Computed values

Task: estimate the r2SCAN with HSE06 band edges result for Sr on Rb's site in Rb2Pt(CN)4 (Imma) (site 4e at 0 0.25 0.72, in equilibrium with the phases into which the crystal would decompose) (remark: further charges may be stable).
Answer: E_f(q = +1, EF = E_VBM) -1.68 eV

Q: What does HSE06 hybrid DFT give for the (110) surface of Bi3GaS6 (Cmc21) (ending in S over Bi, from the bulk band edges)?
A: The E_vac − E_CBM is 4.22 eV.

Task: estimate the r2SCAN with HSE06 band edges result for a Sn_Bi center in BiCoZr (F4̄3m).
Answer: (0/-1) CTL above the VBM 0.02 eV and (0/-1) CTL below the CBM 1.30 eV

Q: What does r2SCAN+rVV10 give for the Sc₃Te₄ (201̄) surface (C2/m) (top layer Te, then Sc)?
A: The directionally averaged tensile surface stress is 0.5 N/m.

Q: What does r2SCAN meta-GGA give for a dilute Bi dopant in β-NiMn (remark: it replaces Mn)?
A: The ΔH_soln (at solute saturation) is 1.82 eV and the ΔV is 10.8 Å³ per solute atom.

Q: What does r2SCAN meta-GGA give for the ScGdS₃ (121) surface (Pnma) (top layer S, then 2 S, S and S)?
A: The Gd magnetic moment (topmost sites, within atomic spheres) is 6.97 Bohr magnetons.

Task: estimate the HSE06 hybrid DFT result for a v_N center in C₅H₅AgClN₃O₃ (P2₁2₁2) (direct coordinates 0.07 0.65 0.17, Wyckoff symbol 4c).
Answer: (+1/0) CTL above the VBM 0.83 eV, (+1/0) CTL below the CBM 2.89 eV, (0/-1) CTL above the VBM 2.67 eV and (0/-1) CTL below the CBM 1.05 eV

Q: What does r2SCAN with HSE06 band edges give for a C_N center in Mg₂SrN₂ (P3̄m1)?
A: The 300 K emission peak width (FWHM) for capture of a VBM hole by the -1 charge state is 0.44 eV.